| Formula | Symmetry | System | Method | Remark | Result |
|---|---|---|---|---|---|
| monoclinic Cu2SiS3 | - | [100]–[010] shear strain: +3.6% | r²SCAN | - | reciprocal of the direction-averaged inverse hole effective mass 0.725 m₀; strain-induced change in total energy 3.026 meV atom⁻¹; shearing stress 1.538 GPa |
| Ca4Zr3TiO12 | P4/mmm | at p = 2 GPa | GGA-PBEsol | - | reciprocal of the direction-averaged inverse hole effective mass 1.367 m₀ |
| Sr2ScAuO6 | Fm-3m | - | SCAN | doubtful | reciprocal of the direction-averaged inverse hole effective mass 2.310 m₀ |
| HfSeH2 | R3m | - | GLLB-SC | - | reciprocal of the direction-averaged inverse hole effective mass 0.541 m₀ |
| NaRbLa2O4 | P-6m2 | - | OFR2 | doubtful | reciprocal of the direction-averaged inverse hole effective mass 1.724 m₀ |
| Na2Li4UO6 | P-3m1 | - | PBEsol+U+D3(BJ) | - | reciprocal of the direction-averaged inverse hole effective mass 3.152 m₀ |
| C2H4N2NiSe4 | P21/c | on the lattice of C2H4N2NiS4 | HISS | doubtful | reciprocal of the direction-averaged inverse hole effective mass 1.605 m₀ |
| Mo3S4Se2 | Cm | at p = 6 GPa | rev-vdW-DF2 | - | reciprocal of the direction-averaged inverse hole effective mass 0.616 m₀ |
| Pb2CdI6 | P-31m | - | rev-vdW-DF2 | - | reciprocal of the direction-averaged inverse hole effective mass 0.665 m₀ |
| C16H10ZnN4O2 | P-1 | at p = 2 GPa | r²SCAN | - | reciprocal of the direction-averaged inverse hole effective mass 1.998 m₀ |
| SnSe | - | sheet | r²SCAN | doubtful: it relaxed to a cell whose proportions differ from the given one's by over 8% | reciprocal of the direction-averaged inverse hole effective mass 0.232 m₀ |
| LiNbIrIn | F-43m | - | LDA (VWN) | - | reciprocal of the direction-averaged inverse hole effective mass 0.242 m₀ |
| ZnAc2O4 | I4/mmm | +0.5% biaxial strain in the (001) plane | GGA-PBEsol | - | reciprocal of the direction-averaged inverse hole effective mass 0.685 m₀; strain-induced change in total energy 0.478 meV atom⁻¹; average of the two in-plane principal stresses (tension taken as positive) 1.196 GPa |
| Na2SnMoN4 | I-4 | - | LDA | doubtful | reciprocal of the direction-averaged inverse hole effective mass 2.060 m₀ |
| BaPbGa4O8 | Pm | - | GGA-PBEsol | doubtful | reciprocal of the direction-averaged inverse hole effective mass 6.706 m₀ |
| SrSiTaVO8 | P3 | - | r²SCAN | doubtful | reciprocal of the direction-averaged inverse hole effective mass 2.046 m₀ |